Calculated properties

formula & symmetry & method & result \\
\hline
RbNa3Cu2P2 & Pm & HSE06 & calculated smallest valence-to-conduction band separation at the same k-point 1.56 eV; calculated E_gap with SO coupling 1.20 eV \\
C12H14CuN4O5 & C2 & r2SCAN+rVV10 & stiffness coefficient c46 -0.7 GPa \\
ScCo3Ru3P4 & P-6m2 & r²SCAN & Drude plasma frequency 1.65 eV; root mean square (RMS) electron velocity on the Fermi surface 1.71 ×10⁵ m/s; ρ0λ product 33.4 ×10⁻¹⁶ Ω m²; minimum plasma frequency 1.21 eV; maximum plasma frequency 2.29 eV; ρ × λ (best axis) 17.6 ×10⁻¹⁶ Ω m² \\
ordered Ba0.1875Ca0.8125 & Amm2 & r²SCAN & calculated bandgap 0.00 eV \\
FrScPo2 & P63/mmc & r2SCAN+rVV10 shifted to the HSE06 gap & RI (long-wavelength limit) 2.91; ε∞ 8.46; real refractive index (589 nm) 3.55; birefringence Δn at long wavelengths 0.181; birefringence (λ = 589 nm) 0.343; threshold energy for direct absorption of 1 per micrometer 1.74 eV \\
CaGaF5 & C2/c & r²SCAN & mean Bader basin volume V_Bader of Ca 11.7 Å^3; mean Bader basin volume V_Bader of Ga 6.5 Å^3; mean Bader basin volume V_Bader of F 15.8 Å^3 \\
Rb2CeCu2Se4 & C2/m & r2SCAN+rVV10 & E_form -1.27 eV atom⁻¹ \\
C15H9Br3N2O2 & P1 & r2SCAN + SOC & VB spin splitting 4 meV; magnitude of the conduction-band spin splitting 0.00 meV \\
NdGa2Al2 & I4/mmm & r²SCAN & 5d-projected local density of states at the Fermi level per eV per neodymium atom 0.69; 4s-projected local density of states at the Fermi level per eV per gallium atom 0.097; 4p-projected local density of states at the Fermi level per eV per gallium atom 0.32; 3p-projected local density of states at the Fermi level per eV per aluminum atom 0.14 \\
BaYPdS3 & Cmcm & r²SCAN & ε2^inter(3 eV) 1.5; ε2^inter(5 eV) 6.0 \\
SrScAl4 & F-43m & r²SCAN & dNN(Al–Al) 2.78 Å; NN Sc–Al separation 3.28 Å; NN Sr–Al separation 3.28 Å \\
Fe5Ga3Sn2 & Cmcm & r²SCAN & 3d-projected local density of states at the Fermi level per eV per iron atom 0.67; 4s-projected local density of states at the Fermi level per eV per gallium atom 0.050; 4p-projected local density of states at the Fermi level per eV per gallium atom 0.21; 5s-projected local density of states at the Fermi level per eV per tin atom 0.032; 5p-projected local density of states at the Fermi level per eV per tin atom 0.20 \\